First-principles data

Ni (Fm-3m), free-standing 2.94 nm thick (100) film, 17 atomic layers, 300 K, current along [001] by RPBE on rescaled PBEsol geometries (remark: not checked against measurements) → ballistic conductance per width (Fermi level shifted by -0.2 eV) 56.3 G₀/nm, ballistic conductance per width (Fermi level shifted by -0.1 eV) 57.9 G₀/nm, ballistic conductance per width (Fermi level shifted by +0.1 eV) 59.8 G₀/nm, ballistic conductance per width (Fermi level shifted by +0.2 eV) 50.3 G₀/nm